Compound & Space group & System & Theory & Remark & Result \\
\hline
Sc$_{2}$PtPd intermetallic & P4/mmm & neutral V$_{\mathrm{Pd}}$, 32-atom supercell & r²SCAN & - & average DOS within approximately ±0.4 eV of the Fermi level 0.623 states/eV per atom \\
D019 MoIr$_{3}$ & - & - & HSE & - & average DOS within approximately ±0.4 eV of the Fermi level 0.484 states/eV per atom \\
Cu1 Ga1 Mg3 Pd1 Y3 & P3 & neutral N$_{\mathrm{i}}$, 27-atom supercell & HSE & - & average DOS within approximately ±0.4 eV of the Fermi level 0.550 states/eV per atom \\
RuCu$_{5}$ intermetallic & C2/m & neutral V$_{\mathrm{Ru}}$, 30-atom supercell & GGA-PBEsol & - & average DOS within approximately ±0.4 eV of the Fermi level 0.587 states/eV per atom \\
IrAu2Zn5 & C2/m & neutral Zn-on-Au antisite, 32-atom cell & vdW-DF2 & - & average DOS within approximately ±0.4 eV of the Fermi level 0.290 states/eV per atom \\
CoCu$_{3}$Al$_{6}$ intermetallic & P3m1 & Hg$_{\mathrm{Al}}$ (site 6 of 6), 1-in-18 replacement & AM05 & - & average DOS within approximately ±0.4 eV of the Fermi level 0.220 states/eV per atom \\
Y$_{6}$PdIn$_{2}$ intermetallic & P$\bar{6}$2m & neutral B$_{\mathrm{i}}$, 27-atom supercell & r2SCAN+SOC & - & average DOS within approximately ±0.4 eV of the Fermi level 1.111 states/eV per atom \\
Zr$_{2}$Sn intermetallic & Pnma & neutral V$_{\mathrm{Zr}}$ (site 1 of 2), 24-atom supercell & HSE12s & - & average DOS within approximately ±0.4 eV of the Fermi level 0.695 states/eV per atom \\
Ag$_{4}$BiSb (silver bismuth antimonide) & F$\bar{4}$3m & neutral N$_{\mathrm{i}}$, 24-atom supercell & r2SCAN+SOC & - & average DOS within approximately ±0.4 eV of the Fermi level 0.339 states/eV per atom \\
Ag1 S2 Se1 Y4 & P2/m & neutral Se$_{\mathrm{S}}$ (site 1 of 2), 32-atom supercell & GGA-PBEsol & - & average DOS within approximately ±0.4 eV of the Fermi level 0.519 states/eV per atom \\
Sc$_{3}$Sn$_{3}$Si$_{2}$ (scandium tin silicide) & P$\bar{6}$2m & - & r²SCAN & - & average DOS within approximately ±0.4 eV of the Fermi level 0.544 states/eV per atom \\
Nb6C3N & R3 & neutral C vacancy (site 2 of 3), 40-atom cell & GGA-PBEsol & - & average DOS within approximately ±0.4 eV of the Fermi level 0.427 states/eV per atom \\
Ca$_{2}$IrSi (calcium iridium silicide) & R3m & - & rSCAN & - & average DOS within approximately ±0.4 eV of the Fermi level 0.693 states/eV per atom \\
CaMgY$_{2}$Au$_{4}$ intermetallic & R$\bar{3}$m & - & WC & - & average DOS within approximately ±0.4 eV of the Fermi level 0.560 states/eV per atom \\
TaIr intermetallic & Pmma & Cd$_{\mathrm{Ir}}$ (site 2 of 2), 1-in-12 replacement & HSE & - & average DOS within approximately ±0.4 eV of the Fermi level 0.609 states/eV per atom \\
CaPdGe & P21/c & - & r2SCAN+rVV10 & - & average DOS within approximately ±0.4 eV of the Fermi level 0.375 states/eV per atom \\
Pt$_{7}$Cu intermetallic & Fm$\bar{3}$m & - & SOGGA11 & - & average DOS within approximately ±0.4 eV of the Fermi level 1.237 states/eV per atom \\
La2WMoC3 & Cm & B substituting for C (next to 1 Mo and 1 W), 16.7% B & HSE12 & - & average DOS within approximately ±0.4 eV of the Fermi level 0.340 states/eV per atom \\
Hf$_{4}$FeGa intermetallic & P4/mcc & - & GGA-PBEsol & - & average DOS within approximately ±0.4 eV of the Fermi level 1.141 states/eV per atom \\
W3CrB4 & P1 & - & DFT-LDA & - & average DOS within approximately ±0.4 eV of the Fermi level 0.473 states/eV per atom \\
FeCo$_{2}$Ge$_{2}$ (iron cobalt germanide) & Pmma & - & GGA-PBEsol & doubtful: it relaxed to a cell whose proportions differ from the given one's by over 8% & average DOS within approximately ±0.4 eV of the Fermi level 0.870 states/eV per atom; near-E$_{F}$ spin polarization -28.46 %; maximum site-projected spin moment 2.184 μ_B \\
Hf$_{3}$NbMo$_{2}$N$_{6}$ (hafnium niobium molybdenum nitride) & R3 & W$_{\mathrm{Hf}}$ (site 3 of 3), 1-in-12 replacement & r²SCAN & - & average DOS within approximately ±0.4 eV of the Fermi level 0.248 states/eV per atom \\
InGa4As2Sb3 & R3m & Ge substituting for Sb (site 3 of 3), 1 in 9 & r²SCAN & - & average DOS within approximately ±0.4 eV of the Fermi level 0.144 states/eV per atom \\
BaAuIn2Ge & I4mm & neutral In vacancy, 25-atom cell & r²SCAN & - & average DOS within approximately ±0.4 eV of the Fermi level 0.325 states/eV per atom \\
La$_{2}$CoCuC (lanthanum cobalt copper carbide) & P4/mmm & - & WC & - & average DOS within approximately ±0.4 eV of the Fermi level 0.632 states/eV per atom \\
Y$_{2}$NiGe$_{6}$ (yttrium nickel germanide) & Pm & - & r2SCAN+SOC & - & average DOS within approximately ±0.4 eV of the Fermi level 0.254 states/eV per atom \\
As1 Si2 Zr5 & Fmmm & neutral N$_{\mathrm{i}}$, 32-atom supercell & HSE & - & average DOS within approximately ±0.4 eV of the Fermi level 0.539 states/eV per atom \\
As1 Ga1 In1 N1 & Pmm2 & neutral V$_{\mathrm{Ga}}$, 32-atom supercell & HSE & - & average DOS within approximately ±0.4 eV of the Fermi level 0.133 states/eV per atom \\
Ba$_{2}$Ru$_{3}$O$_{10}$ (barium ruthenium oxide) & P$\bar{1}$ & neutral V$_{\mathrm{O}}$ (site 2 of 4), 30-atom supercell & r2SCAN-L & - & average DOS within approximately ±0.4 eV of the Fermi level 0.565 states/eV per atom \\
ordered Ti$_{2}$GaSn$_{2.5}$Ge$_{0.5}$ & Cm & - & GGA-PBEsol & - & average DOS within approximately ±0.4 eV of the Fermi level 0.432 states/eV per atom; Ti$_{2}$GaGe$_{3}$–Ti$_{2}$GaSn$_{3}$ mixing energy (Amm2 endmembers as reference) 19.98 meV/atom \\
Ba$_{8}$ZnGa$_{2}$ intermetallic & P$\bar{1}$ & neutral V$_{\mathrm{Ga}}$, 33-atom supercell & GGA-PBEsol & - & average DOS within approximately ±0.4 eV of the Fermi level 1.091 states/eV per atom \\
Se2 Ta1 Te2 Zr1 & C2/m & - & optB88-vdW & - & average DOS within approximately ±0.4 eV of the Fermi level 0.408 states/eV per atom \\